formula	space group	case	functional	remark	substitution energy E_sub [eV]
CsCuS	Cmcm	P substituting for S, 1 in 12	MACE-MPA-0+D3(BJ) (machine-learned potential)	-	2.14
Ga4As3Bi	C2	substitutional S impurity at the As site (S(As)) (site 1 of 2), 1 out of 18	r2SCAN	doubtful	0.24